DFT results

Crystal	Symmetry	Method	Resistivity times mean free path, ρλ (in the basal plane) [10⁻¹⁶ Ω m²]	Resistivity times mean free path, ρλ (along c) [10⁻¹⁶ Ω m²]
hexagonal MoSb	P-6m2	r2SCAN meta-GGA	15.92	14.49